DFT results

rev-vdW-DF2//r2SCAN+rVV10 gives trichloro(cyclopentadienyl)hafnium adsorbed on a full inhibitor layer of acetylacetone (enol) (bound by Hacac + OH* → C5H7O2* + H2O; 3.3 per nm²), less one molecule per cell, on amorphous HfO2 with 6.7 OH per nm² (1.19 nm² cell) (remark: not checked against measurements; one patch of a glass that a learned potential made) a molecular adsorption energy (negative if bound) of -0.44 eV.